According to transition-state theory on HSE06-D3(BJ)//r2SCAN+rVV10, the reaction O-H* + Hf(NEtMe)4 → O-Hf(NEtMe)3* + HNEtMe (Hf(NEtMe)4 = tetrakis(ethylmethylamido)hafnium) at a full inhibitor layer of bis(dimethylamino)dimethylsilane (bound by SiMe2(NMe2)2 + H* → SiC4H12N* + C2H7N; 1.7 per nm²) on amorphous HfO₂ with 6.7 OH/nm² (1.19 nm² cell, gas at 10 Pa) (remark: not checked against measurements; a surface atom is drawn up, over an unknown barrier; an unconfirmed saddle; one patch of a glass that a learned potential made; with estimated vibrations) has a log10 of the rate constant from the adsorbed state in s⁻¹ at 250 °C of -6.1, a log10 k_r (reverse reaction, k_r in s⁻¹) at 250 °C of 3.5 and a log10 of the reactive sticking probability at 250 °C of -16.6.